First-principles data

Within ωB97X-D3(BJ), the NbH$_{3}$Cl$_{2}$···AlH$_{2}$Cl product complex formed by gas-phase ligand exchange between NbH$_{2}$Cl$_{3}$ and AlH$_{3}$ (singlet state) is found to have a distance between the Nb and Cl atoms whose bond is broken in the reaction of 2.75 angstrom, a Nb-Cl MBO (bond broken on reaction) of 0.33, a distance between the Al and H atoms whose bond is broken in the reaction of 3.29 angstrom, an Al-H MBO (bond broken on reaction) of 0.00, a distance between the Nb and H atoms that become bonded in the reaction of 1.72 angstrom and a Mayer bond order for the niobium–hydrogen bond established in the course of the reaction of 0.95.
the decomposition of surface-bound NH$_{3}$ to surface-bound NH$_{2}$ and H on Mo(110) with 3.6 coadsorbed PF$_{3}$ per nm² (in-plane cell area 1.12 nm²) was studied in RPBE//rev-vdW-DF2 (remark: not checked against measurements), where its ΔE$_{rxn}$ (species adsorbed separately) equals -0.67 eV.
The S–vacancy complex (SN–VAl) in wurtzite AlN (global-minimum configuration found for each charge state) was studied in DFT-HSE06 (remark: not checked against measurements), where its minimum principal component of the elastic dipole tensor for q = 0 (positive = expansive) equals 10.4 eV, its intermediate eigenvalue of the elastic dipole tensor in charge state 0 (positive for lattice expansion) equals 14.5 eV and its largest eigenvalue of the defect force-dipole tensor at charge 0 (positive when the defect expands the lattice) equals 17.2 eV.
Within LC-ωPBE, a Ge•(Si₂Ge) dangling bond near the relaxed Si$_{0.25}$Ge$_{0.75}$(001)/SiO$_{2}$ boundary (0.9 Å into the Si0.25Ge0.75 from interface 1, total charge 0, reaction: Ge• + H2O → Ge-OH + H) (remark: one path at one site in one model; the released atom ends up bonded, not free; the products have a lower arrangement; not checked against measurements) is found to have a backward barrier of 0.59 eV and an energy change of the reaction (products minus reactants) of 0.70 eV.
Within rev-vdW-DF2, an acetylacetonate (acac) adlayer on Pt(111) (1.69 nm² cell, acac: acetylacetonate) is found to have a work function Φ at 0.6 nm⁻² of 5.13 eV, an average Bader charge per adsorbate at a coverage of 0.6 nm⁻² of -0.30 e, a work function Φ at 1.2 nm⁻² of 4.62 eV, an average Bader charge per adsorbate at a coverage of 1.2 nm⁻² of -0.36 e, a work function Φ at 1.8 nm⁻² of 4.35 eV and an average Bader charge per adsorbate at a coverage of 1.8 nm⁻² of -0.40 e.
The band of the Si-O stretch of O bonded to Hf and Si (mixed with the Hf-O stretch of O bonded to Hf and Si; one mode per cell) at the reacting site before the step O-HfCl3* + H2 → O-HfHCl2* + HCl (earlier: HfCl4 binds at O-H and loses Cl as HCl) on α-cristobalite SiO$_{2}$(101) surface with 4.9 single silanol groups per nm² (in-plane cell area of 1.6 nm²) was studied in rev-vdW-DF2 (remark: not checked against measurements), where its infrared intensity I$_{⊥}$ (per cell, field perpendicular to the surface plane) equals 320 km/mol.
The F–Y complex (FO–YHf) in ordered Hf$_{0.5}$Zr$_{0.5}$O$_{2}$ in Pc (polar orthorhombic phase, Hf and Zr in alternate (001) planes, charge -2, on the O site with 2 Zr at 2.04 to 2.16 Å and 1 Hf at 2.13 Å, atom: Zr with 6 O at 2.09 to 2.53 Å and 1 F at 2.18 Å, 2.2 Å from the defect) was studied in PBEsol ΔSCF on r2SCAN geometries (remark: such values missed their lab check, which had only other elements), where its E$_{B}$(Zr 3d) − E$_{B}$(Zr 3d, perfect crystal) equals -1.62 eV.
Within RPBE, the Zn_6 cluster on Ru(0001) with a 1/4 ML (2×2) O overlayer in hcp hollow sites (most stable cluster geometry obtained, surface reaction not included) (remark: the same calculation in r2SCAN+rVV10 missed its lab check; a larger cell may hold a lower, longer shape; rests on an intact structure that is metastable against reacting with the surface) is found to have a binding energy per atom relative to isolated adatoms (positive = bound) of 0.14 eV, an E_(N−1) + E$_{1}$ − E$_{N}$ (adsorbed clusters and isolated adatom) of 0.22 eV, an E/atom above the bulk metal of -0.06 eV, a binding energy per atom relative to free atoms (positive = bound) of 0.80 eV, an E$_{frag}$ (4 + 2 atoms, fragments adsorbed) of 0.24 eV and an E$_{frag}$ (3 + 3 atoms, fragments adsorbed) of 0.38 eV.
Within PBEsol on HSE06 geometries, the C–Nb complex (CO–NbHf) in monoclinic HfO$_{2}$ in P2$_{1}$/c (charge 0, spin 1/2, on the O site with 4 Hf at a mean 2.20 Å, about C1 symmetry, nucleus: Hf with 6 O at 2.03 to 2.25 Å and 1 C at 2.37 Å, 2.37 Å from the atom with the most spin) (remark: this charge is never the stable one) is found to have a Voronoi spin population of the atom of 0.062 electrons.
Within r2SCAN on r2SCAN+rVV10 geometries, reacted WOCl4 (split into Cl3OW (on Ir and O) and Cl (on Ir)) on Ir(111) slab with a p(2×2) array of O adatoms in threefold fcc positions (¼ monolayer) (adsorbate coverage of 0.98 per nm²) (remark: other products may be lower) is found to have a Φ_(surface+adsorbate) of 5.80 eV.
The etch step *AlF + *O + HF(g) + HF(g) → *AlF-F + *O-H + HF(g), where F is shared with Al (HF splitting its H-F bond over AlF and O, with a second HF as the proton's relay) on fluorinated α-Al2O3(1-102), with 8.2 terminal F and 8.2 bridging F per nm² (at a site with one Al that starts bonded to O at 1.83, O at 1.85, O at 1.88, O at 1.94, O at 2.00 and F at 1.93 Å, 1.22 nm² cell) was studied in r2SCAN+rVV10 (remark: the saddle covers only a later part of the step; the surface is metastable, as it has a lower form; so low a frequency is only rough), where its lower limit for the imaginary reaction-coordinate frequency of the activated complex equals 70 cm^-1.
Fe in Im-3m (sheared along [001] on (110), cell otherwise free to relax) was studied in DFT-r2SCAN (remark: functionals differ widely for this metal; past the first instability in PBEsol), where its true shear stress at a shear strain of 22.7% equals 15.0 GPa, its true shear stress at a shear strain of 24.5% equals 14.8 GPa and its true shear stress at a shear strain of 28% equals 14.1 GPa.
Within harmonic transition-state theory on rev-vdW-DF2, Co(CO)$_{3}$(NO)* → Co(CO)$_{3}$* + NO* on the Co/Si-terminated CoSi(100) surface with 20.5 preadsorbed Co atoms/nm² (in-plane cell area 1.17 nm²) (remark: this method missed its lab check on clean surfaces' barriers; an adsorbed state may be short-lived; it may split as it lands; may be too fast, as any rise to the separated fragments isn't counted) is found to have a log10 k$_{fwd}$ (s⁻¹) at 200 °C of 11.5, a log10 k$_{fwd}$ (s⁻¹) at 300 °C of 11.9 and a log10 k$_{fwd}$ (s⁻¹) at 400 °C of 12.2.
Within r2SCAN+rVV10, adsorbed Si$_{2}$H$_{6}$ on a bare β-Si$_{3}$N$_{4}$ (0001) surface (0.67 intact molecules per nm²) (remark: the surface is metastable, as it has a lower form; at best metastable, as a reacted form is lower in r2SCAN+rVV10) is found to have an adsorbate-induced shift of the vacuum level of -0.47 eV.
Interstitial B ($\mathrm{B_{i}}$) in MoP in P-6m2 (B at its preferred site, with 3 P and 6 Mo in its coordination shell) was studied in DFT-r2SCAN (remark: rough, from a coarse k-mesh), where its Ω$_{rel}$ equals 4.0 Å³.
Within DD-r2SCAN, the Ge–O complex ($\mathrm{Ge_{La}}$–$\mathrm{O_{i}}$) in hexagonal La$_{2}$O$_{3}$ in P-3m1 (global-minimum configuration found for each charge state) (remark: not checked against measurements) is found to have a defect relaxation volume in charge state +2 at E$_{F}$ = E$_{VBM}$ of 9.6 Å³ and a relaxation volume in charge state +2 with the Fermi level at the conduction band minimum of 10.6 Å³.